Computed values

At the r2SCAN+D3(BJ) level, BiSbS3 in C2/m (on the lattice of BiSbSe3) shows a computed smallest direct gap of 1.240 eV.